First-principles data

Compound  Space group  Functional  Bulk elastic modulus [GPa]
tetragonal Mn$_2$CuTe$_2$  No. 99  DFT (r2SCAN)  43